Computed values

N-Si-O glass (43 at.% Si and 7 at.% O, balance N, 3.077 g/cc) was studied in r2SCAN with HSE06's shift (remark: a learned potential made the glass; this method failed a lab check: refractive index), where its refractive index at a wavelength of 633 nm equals 2.117. Within r2SCAN with HSE06's shift, Zn-Ga-W-O glass (cation ratio Zn:Ga:W = 78:12:10) (remark: a learned potential made the glass) is found to have a refractive index at a wavelength of 633 nm of 2.029.